H_i at the Si<sub>3</sub>N<sub>4</sub>/GaN interface for both polarities of GaN, depth 5.0 Å in amorphous Si<sub>3</sub>N<sub>4</sub> from interface 1 (Ga-polar (0001) GaN/a-Si<sub>3</sub>N<sub>4</sub>), q = +1: bonded to 1 N, q = -1: bonded to 1 Si by HSE06 hybrid DFT (remark: one site in one model; this method missed its lab check) => Fermi contact coupling of 14N at the atom carrying the most spin, charge state 0 31.3 MHz
N on O's site with added F near the interface of amorphous SiO2 on amorphous InGaZnO4, 3.0 Å into the amorphous InGaZnO4 from interface 1 by HSE06 hybrid DFT (remark: one site in one model; its depth differs with its charge; this method missed its lab check) => Fermi contact coupling of 14N at the atom carrying the most spin, charge state -1 23.4 MHz
a Ga vacancy near the interface of HfO2 on GaN(0001), 6.1 Å into the GaN from interface 1, the Ga face, (0001), of GaN against HfO2, at a site bonded to 4 N by HSE06 hybrid DFT (remark: one site in one model; this method missed its lab check) => Fermi contact coupling of 14N at the atom carrying the most spin, charge state 0 12.1 MHz